DFT results

ScZr$_{2}$Ru$_{5}$B$_{2}$ (space group P4/mbm, tetragonal) by r2SCAN -> volume-normalised absorption cross-section of a small spherical particle in water over 400–700 nm 9.2 μm²/μm³, volume-normalised absorption cross-section of a small spherical particle in water over 700–1350 nm 6.2 μm²/μm³
orthorhombic iodine by r2SCAN + SOC -> hole-band spin splitting 0.00 meV, linear-in-k valence-band spin-splitting parameter 0.00 eV Å, spin splitting of the conduction band 0.00 meV, conduction-band spin-splitting coefficient α 0.00 eV Å
Y$_{2}$Au$_{7}$Al$_{12}$ (space group P$\bar{3}$, trigonal) by r2SCAN -> imaginary part of the interband dielectric function at 0.5 eV 63, imaginary part of the interband dielectric function at 0.75 eV 43, imaginary part of the interband dielectric function at 1 eV 39, imaginary part of the interband dielectric function at 1.25 eV 31, imaginary part of the interband dielectric function at 1.5 eV 32, imaginary part of the interband dielectric function at 2 eV 25
NiSbAs (space group Pmn2$_{1}$, orthorhombic) by r2SCAN -> unsigned quadrupole coupling constant (QCC) of Sb 131 MHz, highest nuclear quadrupole resonance frequency of antimony 37.8 MHz, main component V$_{zz}$ of the EFG tensor at As 8.39 ×10²¹ V/m², asymmetry parameter of the electric field gradient at As 0.04, unsigned quadrupole coupling constant (QCC) of As 63.1 MHz, highest nuclear quadrupole resonance frequency of arsenic 31.6 MHz